First-principles data

With rVV10, we obtain for Bi3SbS4Te2 (Cm) (remark: doubtful: the cell and its end members may not have kept one structure) an energy of mixing from Bi2S2Te and Sb2S2Te in the R3m structure of -7.037 meV/atom.

With rVV10, we obtain for BiS₂SbTe (Cm, monoclinic) (remark: doubtful: the cell and its end members may not have kept one structure) an energy of mixing from Bi2S2Te and Sb2S2Te in the R3m structure of 0.432 meV/atom.